Calculated properties

(100)-oriented NiO with a clean surface, reaction NiCl2(py)* + pyridine(g) → NiCl2(py)2* (py = pyridine) at a top Ni atom (originally bonded to 5 O), 1.38 nm² slab cell
functional: HSE06-D3(BJ)//r²SCAN+rVV10
remark: not checked against measurements
ligand uptake energy (negative = exothermic): -0.53 eV

Ta<sub>2</sub>N (ditantalum nitride) (P-31m, #162), C at a vacancy trap on the Ta sublattice, C coordination: 5 Ta, host N off-site
functional: r²SCAN
remark: rough, from a coarse k-mesh
defect relaxation volume: -0.2 Å³

COOH adsorbed on Mo(110) precovered with 2.3 acac per nm², 1.75 nm² cell, acac: acetylacetonate
functional: RPBE//rev-vdW-DF2
remark: the same calculation in rev-vdW-DF2 missed its lab check on clean surfaces; the layer has a lower arrangement that the search missed
energy of formation from H<sub>2</sub>O(g), CH<sub>4</sub>(g) and H<sub>2</sub>(g): 2.14 eV

Mg1 Se4 Zn3 (P-43m, #215), Ba<sub>Zn</sub> defect, ordered alloy
functional: DD-RSH-CAM
remark: a further charge may be stable
most positive thermodynamically stable charge state: 1 e
lowest thermodynamically stable charge state: 0.00 e

monoclinic HfO2 (P21/c), interstitial H next to interstitial O, net spin 1 μB at charge 0 and 0 μB at charge -1
functional: HISS
remark: one charge is never the lowest (negative U); the host also self-traps holes; from an extrapolated curve; such barriers missed their lab check, and real ones can be far lower
ΔE<sub>b</sub> for hole capture, q = -1 (classical, from potential energy curves along the configuration coordinate): 0.04 eV

p(2×2) asymmetric-dimer reconstruction of clean Si(100), Ta atom (in C12H29N3Ta; bonded to 3 N, and to Si of the surface) of reacted Ta(NtBu)(NEt2)3 (split into C12H29N3Ta (on Si) and C4H10N (on Si)), 0.42 nm⁻² coverage
functional: PBEsol ΔSCF on r²SCAN+rVV10 geometries
remark: its lab check passed, but had no case like this; its calibration, in a metal, may not carry over; other products may be lower; less sure, as electrons probably drifted into a level that the hole pulls down; less sure for a transition metal in a compound
Ta 4f7/2 core-level binding energy (CLBE, from the surface's pre-adsorption vacuum level, aligned to one measured peak): 29.07 eV

Sc–O bond cleavage in Sc(OH)<sub>2</sub>(H<sub>2</sub>O)-OSc(OH)<sub>2</sub>(H<sub>2</sub>O) (a cluster model of Sc<sub>2</sub>O<sub>3</sub>) by HF together with H<sub>3</sub>O⁺ in aqueous solution, reactants plus 3 explicit H2O, preformed etchant complex conc. 1 M, incoming group attaches to the metal first
functional: r²SCAN-D4/SMD//B3LYP-D4
remark: this method missed its lab check; the metal has fewer neighbors than in many solids, so may react far more easily than its film; the metal may hold too few waters; ωB97M-V's barriers on metals are below measured ones; forms with a further bridge, which can be much lower, were left out
per-bond log10 TST rate (rate in s⁻¹) for 1 M preassociated etchant at T = 25 °C: 4.5

(0001) facet of LaF<sub>3</sub>, ligand transfer F* + Al(NMe2)3 → NMe2* + AlF(NMe2)2, which hands NMe2 to a top La atom (originally bonded to 9 F), 1.33 nm² slab cell
functional: rev-vdW-DF2//r²SCAN+rVV10
remark: r2SCAN+rVV10 missed its lab check on barriers; a lower path may exist; no saddle was found; the barrier may be largely the molecule's release from another site
reaction barrier with respect to the adsorbed reactant: 2.44 eV
overall barrier height with desorption, max(E<sub>j</sub> − E<sub>i</sub>) for state j after state i: 2.44 eV